DFT results

According to an index that was given by hand, the Li-Ca-Zn compound Li4CaZn2 [#166] (gap: HSE06, wavelength: 193, period: 100, width: 30, height: 150) (remark: with an index that was given by hand) has a wire-grid PER at 193 nm of -4.9 dB, a wire-grid polarizer transmittance at 193 nm of 7 %, an index of refraction of the film at 193 nm of 0.53 and a thin-film extinction coefficient (k) at λ = 193 nm of 1.05.

According to Meep, on r2SCAN with the gap of HSE06, the barium gallium oxide Ba4Ga2O7 [#14] has a wire-grid PER at 193 nm of 13.5 dB and a wire-grid polarizer transmittance at 193 nm of 42 %.

According to Meep, on r2SCAN with the gap of HSE06, Na2CrO4 [Cmcm] has a wire-grid PER at 193 nm of 23.6 dB and a wire-grid polarizer transmittance at 193 nm of 35 %.

At the Meep, on r2SCAN+rVV10 level, fcc Pr shows a wire-grid PER at 193 nm of -3.4 dB and a wire-grid polarizer transmittance at 193 nm of 12 %.

According to Meep, on r2SCAN+rVV10 with the gap of HSE06, GeIn4Sb2Te [#121] has a wire-grid PER at 193 nm of 12.0 dB and a wire-grid polarizer transmittance at 193 nm of 29 %.

At the Meep, on r2SCAN+D4 level, SSb4Te2 [#166] shows a wire-grid PER at 193 nm of 6.2 dB and a wire-grid polarizer transmittance at 193 nm of 20 %.

At the Meep, on r2SCAN level, the Mn-Pd-Cu compound MnPd2Cu5 [#55] shows a wire-grid PER at 193 nm of 11.3 dB and a wire-grid polarizer transmittance at 193 nm of 24 %.

At the Meep, on r2SCAN level, SrIrIn2 [Cmcm] shows a wire-grid PER at 193 nm of 15.5 dB and a wire-grid polarizer transmittance at 193 nm of 26 %.

At the Meep, on r2SCAN+rVV10 level, La3OSb2 [#62] shows a wire-grid PER at 193 nm of 20.9 dB and a wire-grid polarizer transmittance at 193 nm of 29 %.

According to Meep, on r2SCAN, the Mg-Ga-Al compound Mg3Ga3Al [#44] has a wire-grid PER at 193 nm of 2.3 dB and a wire-grid polarizer transmittance at 193 nm of 30 %.

According to Meep, on r2SCAN, the calcium nitride Ca2N [#166] has a wire-grid PER at 193 nm of 11.9 dB and a wire-grid polarizer transmittance at 193 nm of 29 %.

At the Meep, on r2SCAN with the gap of HSE06 level, the barium erbium silver sulfide BaErAgS3 [#12] shows a wire-grid PER at 193 nm of 35.6 dB and a wire-grid polarizer transmittance at 193 nm of 24 %.

At the Meep, on PBEsol level, the scandium nickel arsenide Sc2NiAs [#11] (gap: HSE06, wavelength: 193, period: 100, width: 30, height: 150) shows a wire-grid PER at 193 nm of 19.8 dB and a wire-grid polarizer transmittance at 193 nm of 28 %.

At the Meep, on r2SCAN level, Y2ThPd [Pnma] shows a wire-grid PER at 193 nm of 10.9 dB and a wire-grid polarizer transmittance at 193 nm of 24 %.

According to Meep, on r2SCAN+rVV10, Sb4Te3 [R-3m] has a wire-grid PER at 193 nm of 10.8 dB and a wire-grid polarizer transmittance at 193 nm of 23 %.

According to Meep, on r2SCAN with the gap of HSE06, KPrSe4Si [#4] has a wire-grid PER at 193 nm of 33.0 dB and a wire-grid polarizer transmittance at 193 nm of 25 %.